DFT results

Formula, System, Theory, Remark, Result
Ge DB with Ge_2O backbonding near the GeO₂/Ge(001) interface, "0.9 Å into the Ge from interface 1, total charge +1, reaction: Ge-H + H on an anion → bare Ge + H2", r2SCAN, one path at one site in one model; the reactants have a lower arrangement; not checked against measurements, "initial state (IS) energy with the noninteracting neutral dangling bond, H₂ gas molecule and Ge valence-band-edge hole as the reference -0.26 eV"
Si dangling bond (backed by two O and one Ge) near the interface of SiO2 on Ge(001), "1.1 Å into the amorphous SiO2 from interface 2, total charge +1, reaction: Si-H + H in a bond of the channel → bare Si + H2", HISS, one path at one site in one model; the bonds that change differ from those named; the same calculation in HSE06 missed its lab check, "initial state (IS) energy with the noninteracting neutral dangling bond, H₂ gas molecule and Ge valence-band-edge hole as the reference -1.03 eV; energy of the final configuration relative to an isolated uncharged dangling bond, H₂ in vacuum and a hole at the valence-band maximum of germanium -1.34 eV"
Ge DB with Ge_2O backbonding near the HfO₂/Ge(001) interface, "0.4 Å into the Ge from interface 2, the lower (001) face of Ge against HfO2, total charge +1, reaction: Ge-H + H in a bond of the channel → bare Ge + H2", HSE06, one path at one site in one model; an end point may not be fully relaxed; may include a change elsewhere in the stack; the path dips below its start; not checked against measurements, "initial state (IS) energy with the noninteracting neutral dangling bond, H₂ gas molecule and Ge valence-band-edge hole as the reference 0.16 eV"